With PBEsol on rescaled r2SCAN geometries, we obtain for TiSi (titanium monosilicide) [Pnma] (remark: not checked against measurements) a bulk ballistic conductance per area at 300 K (along [100]) of 0.254 ×10¹⁵ S/m². Calculations on NiSi2 (nickel disilicide) [Fm-3m] with PBEsol on rescaled r2SCAN geometries (remark: not checked against measurements) yield a bulk ballistic conductance per area at 300 K (along [10-1]) of 0.584 ×10¹⁵ S/m². With r2SCAN, we obtain for RhAl (rhodium aluminide) [Pm-3m] (remark: not checked against measurements) a bulk ballistic conductance per area at 300 K (along [111]) of 0.418 ×10¹⁵ S/m². With r2SCAN, we obtain for RhSi (rhodium silicide) [Pnma] (remark: not checked against measurements) a bulk ballistic conductance per area at 300 K (along [001]) of 0.239 ×10¹⁵ S/m². With r2SCAN, we obtain for TaP (tantalum phosphide) [I4_1md] (remark: not checked against measurements) a bulk ballistic conductance per area at 300 K (along [110]) of 0.0540 ×10¹⁵ S/m². With PBEsol + non-self-consistent spin-orbit coupling on rescaled r2SCAN geometries, we obtain for Pd2Si (palladium silicide) [P-62m] (remark: not checked against measurements) a bulk ballistic conductance per area at 300 K (along [11-20]) of 0.350 ×10¹⁵ S/m². With PBEsol + non-self-consistent spin-orbit coupling on rescaled r2SCAN geometries, we obtain for Mo [Im-3m] (remark: not checked against measurements) a bulk ballistic conductance per area at 300 K (along [110]) of 1.22 ×10¹⁵ S/m². With PBEsol on rescaled r2SCAN geometries, we obtain for Rh (rhodium metal) [Fm-3m] (remark: not checked against measurements) a bulk ballistic conductance per area at 300 K (along [011]) of 2.33 ×10¹⁵ S/m². Calculations on RuSi [Pm-3m] with RPBE on rescaled r2SCAN geometries (remark: not checked against measurements) yield a bulk ballistic conductance per area at 300 K (along [111]) of 0.445 ×10¹⁵ S/m². Calculations on IrAl [Pm-3m] with RPBE on rescaled r2SCAN geometries (remark: not checked against measurements) yield a bulk ballistic conductance per area at 300 K (along [111]) of 0.325 ×10¹⁵ S/m². With PBEsol + non-self-consistent spin-orbit coupling on rescaled r2SCAN geometries, we obtain for ZrN [Fm-3m] (remark: not checked against measurements) a bulk ballistic conductance per area at 300 K (along [001]) of 1.05 ×10¹⁵ S/m². Calculations on Mo3Si (trimolybdenum silicide) [Pm-3n] with PBEsol + non-self-consistent spin-orbit coupling on rescaled r2SCAN geometries (remark: not checked against measurements) yield a bulk ballistic conductance per area at 300 K (along [111]) of 0.765 ×10¹⁵ S/m².